RbCaVS4 (P21/m, #11) / r2SCAN+rVV10 / effective mass of electrons 1.80 m₀
Ca4GaSb (Pnma) / hybrid DFT (HSE06) / calculated minimum direct band gap 0.34 eV / calculated band gap including spin-orbit coupling 0.29 eV / calculated spin-orbit-corrected direct band-gap energy 0.34 eV
SrPdIO6 (C2, #5) / DFT (r2SCAN) / average spin moment ms per Pd site including the moments it induces 1 Bohr magnetons
Th2Rh5Ge2 (P4/mmm, #123) / DFT (r2SCAN) / ΔHf -0.92 eV atom⁻¹
Hf4GeP7 (Pm) / DFT (r2SCAN) / smallest phosphorus–phosphorus separation d_min 2.37 Å / distance between the nearest germanium and phosphorus atoms 2.43 Å / distance between the nearest hafnium and phosphorus atoms 2.65 Å
Sc2IrPt3Sn4 (P-4m2, #115) / DFT (r2SCAN) / unscreened Drude plasma frequency ħω_p 3.71 eV / unscreened plasma energy (minimum over polarisation directions) 3.58 eV / lowest plasmon energy ħω_pl 14.70 eV / absorptance averaged over the solar spectrum in the opaque limit 44 % / T_lum (film thickness 10 nm) 22 % / hyperbolic spectral bandwidth Δ(ħω) 0.00 eV
Cu6MgOF11 (P1, #1) / r2SCAN+U / main component Vzz of the EFG tensor at Mg 2.00 ×10²¹ V/m² / (Vxx − Vyy)/Vzz at the Mg site 0.82 / magnitude of e²qQ/h at the Mg site 9.63 MHz / max. NQR freq. (Mg) 2.62 MHz / main component Vzz of the EFG tensor at O 2.62 ×10²¹ V/m² / (Vxx − Vyy)/Vzz at the O site 0.43
NiPtSn2 (P-3m1) / DFT (r2SCAN) / main component Vzz of the EFG tensor at Ni -2.88 ×10²¹ V/m² / (Vxx − Vyy)/Vzz at the Ni site 0.00 / magnitude of e²qQ/h at the Ni site 11.3 MHz / max. NQR freq. (Ni) 5.64 MHz / main component Vzz of the EFG tensor at Sn 7.83 ×10²¹ V/m² / (Vxx − Vyy)/Vzz at the Sn site 0.00
LaY5Te6 (C2/m, #12) / r2SCAN+rVV10 / absorption cross section per unit volume of a small sphere in water from 400 to 700 nm 28 μm²/μm³ / absorption cross section per unit volume of a small sphere in water from 700 to 1350 nm 17 μm²/μm³
Nb2Ni3Ge (P63/mmc) / DFT (r2SCAN) / avg. Bader charge (Nb) 0.98 e / avg. Bader charge (Ni) -0.51 e / avg. Bader charge (Ge) -0.44 e
CsKGa2Cl8 (R-3) / r2SCAN+rVV10 / calculated minimum direct band gap 5.32 eV
Sr4Ag3Zn (Pmm2, #25) / DFT (r2SCAN) / Re(ε) at 633 nm -8.3 / imaginary permittivity ε″ at 633 nm 9.7